Calculated properties

According to r2SCAN shifted to the HSE06 gap + SOC, rhombohedral BaAg2PbCl6 (R3, No. 146) has an ordinary-ray index of refraction at a wavelength of 589 nm of 1.99 and a refractive index n in the crystallographic c direction at λ = 589 nm of 1.92.

At the DFT-r2SCAN level, monoclinic Na2YRhO4 (P2/m, No. 10) shows a m_e* of 1.10 m0.

At the r2SCAN + SOC level, monoclinic Sr2TiO(AsO4)2 (Cc, No. 9) shows a VB spin splitting of 0.00 meV and a conduction band spin-splitting energy of 0.00 meV.

At the r2SCAN+rVV10 level, monoclinic KVOCl4 (C2, No. 5) shows a mean atomic volume of 22.5 Å³/atom.

At the r2SCAN+U level, tetragonal Cs2RbMnF6 (I4/m, No. 87) shows a theoretical bandgap energy of 1.71 eV.

At the DFT-r2SCAN level, cubic Zr4Mn7Ge6 (Im-3m, No. 229) shows a saturation magnetisation μ_0M_s of 0.59 T and a spin polarization of the density of states at the Fermi level of 16 %.

According to DFT-r2SCAN, hexagonal Ba3AuIn3Ge2 (P-62m, No. 189) has an interband imaginary permittivity ε″ at 0.5 eV of 17, an interband imaginary permittivity ε″ at 0.75 eV of 22, an interband imaginary permittivity ε″ at 1 eV of 41, an interband imaginary permittivity ε″ at 1.25 eV of 36, an interband imaginary permittivity ε″ at 1.5 eV of 32 and an interband imaginary permittivity ε″ at 2 eV of 23.

At the DFT-r2SCAN level, hexagonal SrPd4Al6 (P-6m2, No. 187) shows a Sr 4d partial density of states at the Fermi level per eV per Sr atom of 0.35, a Pd 4d partial density of states at the Fermi level per eV per Pd atom of 0.15 and an Al 3p partial density of states at the Fermi level per eV per Al atom of 0.28.

According to r2SCAN+rVV10, orthorhombic GeSCl2 (Pnna, No. 52) has a hydrostatic pressure coefficient of the energy gap of -251 meV/GPa, a theoretical band gap volume deformation potential of 1.85 eV, a theoretical slope of the minimum direct gap vs. ln(V/V_0) of 1.83 eV and a bulk modulus B of 7.4 GPa.

According to r2SCAN+rVV10, Ti(HPO4)2·H2O (P21/c) has a DOS effective mass m*_DOS (holes) of 9.2 m0, an effective density of states in the valence band at 300 K of 7e+20 per cm³ and an energy offset between the first and second valence bands of 0.00 eV.

According to r2SCAN+rVV10, rhombohedral CsIn2NpCl6 (R3, No. 146) has a mean atomic volume of 33.7 Å³/atom.

According to DFT-r2SCAN, monoclinic Ca5LaS6 (C2/m, No. 12) has a density of electronic states at ε_F of 0.20 per eV per atom.

At the DFT-r2SCAN level, SrRhGa (Pnma) shows a mean Bader charge on strontium atoms of 1.29 e, a mean Bader charge on rhodium atoms of -1.18 e and a mean Bader charge on gallium atoms of -0.11 e.

According to DFT-r2SCAN, monoclinic LiAg2GaF6 (P2_1/c, No. 14) has an E_g (r2SCAN, no SOC) of 2.64 eV.

At the DFT-r2SCAN level, tetragonal Sr2Zn4AlSi3 (P-4m2, No. 115) shows an unscreened Drude ħω_p of 4.23 eV, a smallest principal value of unscreened ħω_p of 1.49 eV, a lowest plasmon energy of 13.53 eV, a solar absorptance of an opaque sample of 47 %, a T_vis of a 10 nm film of 21 % and a width of the photon-energy range with hyperbolic dispersion of 0.23 eV.

According to DFT-r2SCAN, monoclinic Ca8Pt2Cu (Cm, No. 8) has a n(Pt 5d) per atom summed over filled states of 9.5, a centroid of the occupied Pt 5d PDOS (E_F = 0) of -3.17 eV, a n(Cu 3d) per atom summed over filled states of 9.9 and a centroid of the occupied Cu 3d PDOS (E_F = 0) of -2.77 eV.

At the DFT-r2SCAN level, Ca2RhAl3 (R-3m) shows a ρλ product along the least favorable axis of 15.9 ×10⁻¹⁶ Ω m².

At the r2SCAN + SOC level, Pb3Bi2Te6 (R-3m) shows a r2SCAN gap with SOC of 0.00 eV.

According to DFT-r2SCAN, BaSrPdSi3 (Fmmm) has an avg. Bader vol. (Ba) of 26.4 Å3, an avg. Bader vol. (Sr) of 20.1 Å3, an avg. Bader vol. (Pd) of 27.1 Å3 and an avg. Bader vol. (Si) of 24.6 Å3.

At the DFT-HSE06 level, LiV(PO4)F (P-1) shows a theoretical bandgap energy of 3.10 eV.

At the r2SCAN+rVV10 shifted to the HSE06 gap level, tetragonal CsRbTl2Br8 (I-4, No. 82) shows a refractive index in the long-wavelength limit of 1.87, an electronic dielectric constant of 3.48, a RI at 589 nm of 1.96, a static electronic birefringence of 0.022, a 589 nm birefringence of 0.028 and a ν_d of 11.

According to DFT-r2SCAN, orthorhombic Mg3Ag3Au2 (Pmmm, No. 47) has a shear modulus μ of 23.6 GPa, an elastic modulus of 65.0 GPa, a Poisson's ratio σ of 0.38, a mass density of 9.35 g/cm^3, a bulk modulus B of 89.2 GPa and a universal anisotropy factor A_U of 12.

According to DFT-r2SCAN, tetragonal MoRuZn (I4mm, No. 107) has an interband ε_2 averaged over 800–2500 nm of 31.

At the DFT-r2SCAN level, tetragonal CaMgSn (P4/nmm, No. 129) shows a B_0 of 43 GPa.

At the DFT-r2SCAN level, orthorhombic TiNi2B4 (Immm, No. 71) shows an unscreened Drude ħω_p of 3.24 eV, a smallest principal value of unscreened ħω_p of 2.76 eV, a lowest plasmon energy of 22.55 eV, a quasi-static Q_LSPR (−ε_1/ε_2) at 633 nm of 0.15, a solar absorptance of an opaque sample of 45 % and a T_vis of a 10 nm film of 24 %.

At the r2SCAN + SOC level, hydromagnesite (Mg5(CO3)4(OH)2·4H2O) shows a VB spin splitting of 0.00 meV, a spin-splitting coefficient α_VB of 0.00 eV Å, a conduction band spin-splitting energy of 0.00 meV and a CB spin-splitting coefficient α of 0.00 eV Å.

At the DFT-r2SCAN level, NiAs-type PtSb (P6_3/mmc, No. 194) shows an elastic stiffness C11 of 180 GPa, an elastic stiffness C12 of 115 GPa, an elastic stiffness C13 of 103 GPa, an elastic stiffness C33 of 237 GPa and an elastic stiffness C44 of 24.6 GPa.

According to DFT-r2SCAN, tetragonal Sc2PdCu2 (P4/mbm, No. 127) has a ratio of absorption cross-section to particle volume for a small sphere suspended in water at wavelengths of 400 to 700 nm of 22 μm²/μm³ and a ratio of absorption cross-section to particle volume for a small sphere suspended in water at wavelengths of 700 to 1350 nm of 5.7 μm²/μm³.

According to DFT-r2SCAN, orthorhombic Na2ZnH4 (Pnma, No. 62) has a n(Zn 3d) per atom summed over filled states of 10, an occupied Zn 3d band centre relative to the VBM of -5.32 eV, a n(H 1s) per atom summed over filled states of 1.6 and an occupied H 1s band centre relative to the VBM of -1.88 eV.

At the r2SCAN+rVV10 shifted to the HSE06 gap level, Rb2LiAlBi2 (Ibam) shows a refractive index in the long-wavelength limit of 2.98, an electronic dielectric constant of 8.88, a RI at 589 nm of 3.65, a static electronic birefringence of 0.249, a 589 nm birefringence of 0.311 and a lowest photon energy with direct absorption coefficient α_dir ≥ 1 μm⁻¹ of 1.30 eV.

At the DFT-r2SCAN level, orthorhombic Sc4TeSe2 (Cmcm, No. 63) shows a n(Sc 3d) per atom summed over filled states of 2.0, a centroid of the occupied Sc 3d PDOS (E_F = 0) of -2.30 eV, a n(Te 5s) per atom summed over filled states of 1.7, a centroid of the occupied Te 5s PDOS (E_F = 0) of -12.94 eV, a n(Te 5p) per atom summed over filled states of 4.6 and a centroid of the occupied Te 5p PDOS (E_F = 0) of -4.65 eV.

According to r2SCAN+rVV10, tetragonal Ba8Bi5Sb (I-4, No. 82) has a mean Bader charge on barium atoms of 1.24 e, a mean Bader charge on bismuth atoms of -1.63 e and a mean Bader charge on antimony atoms of -1.75 e.